1. Ru(0001) surface with a 1/4 ML p(2×2) oxygen adlayer in hcp hollow sites, surface Ru atom (bonded to 9 Ru, and to N of the adsorbate; 1.2 Å below the adsorbate-free surface's top heavy atom) beside reacted N2O (split into N2 (on Ru) and O (on Ru)), surface concentration Γ = 0.99 nm⁻²: r2SCAN ΔSCF on r2SCAN+rVV10 geometries (remark: other products may be lower) Ru 3d5/2 XPS peak position on a Fermi-referenced binding-energy scale calibrated with one measured line 279.81 eV, Ru 3d5/2 binding energy shift relative to the substrate peak -0.18 eV, ΔBE_initial(Ru 3d5/2) vs. substrate peak -0.23 eV, Ru 3d5/2 core-level shift from the substrate line (final-state part only) 0.05 eV